DFT results

amorphous In-Ga-Zn-O (In:Ga:Zn = 3:2:1), O atom (of a hydroxyl; neighbours Ga at 1.86 Å (which has 4 O), In at 2.19 Å (6 O); H at 0.995 Å; 1.0 Å from the defect) at interstitial H (charge +1; as a hydroxyl; nearest metals Ga at 2.5 Å, In at 2.7 Å, Zn at 2.8 Å, Ga at 3.1 Å and In at 3.1 Å), broadening of 1 eV, energy axis shifted so the ZnO peak matches experiment by r2SCAN with half a core hole (remark: not checked against measurements; a learned potential made the glass; includes a lasting rearrangement of the glass) -> peak cross-section of the O K-edge absorption (1st of 3 peaks) 0.98 Mb, peak cross-section of the O K-edge absorption (2nd of 3 peaks) 1.28 Mb, peak cross-section of the O K-edge absorption (3rd of 3 peaks) 1.08 Mb